DFT results

- sinoite (Si₂ON₂), S incorporated on the O sublattice, at the chemical potential limit most favorable to the defect: r2SCAN with HSE06 band edges formation energy E_f of the defect with charge +2 for a Fermi level at the top of the valence band 0.60 eV, formation energy E_f of the defect with charge +1 for a Fermi level at the top of the valence band -0.21 eV, formation energy E_f of the defect with charge 0 for a Fermi level at the top of the valence band 0.62 eV
- rutile SnO2 (P42/mnm), Cl on O's site, in the growth that favours it most: r2SCAN with HSE06 band edges (remark: further charges may be stable) formation energy E_f of the defect with charge +1 for a Fermi level at the top of the valence band -0.10 eV
- Al₆C₃N₂ (#166), N-on-C antisite defect, 6c site (0, 0, 0.13), most favorable growth conditions for this defect: r2SCAN with HSE06 band edges (remark: further charges may be stable; Its formation energy is below zero at every Fermi level, so either the crystal takes up this defect in bulk, or a competing phase that would limit it isn't listed) formation energy E_f of the defect with charge +1 for a Fermi level at the top of the valence band -1.08 eV
- Al₂(CN₂)₃ (#167), Ti incorporated on the Al sublattice, equilibrated with the crystal's decomposition phases: r2SCAN with HSE06 band edges formation energy E_f of the defect with charge 0 for a Fermi level at the top of the valence band 0.89 eV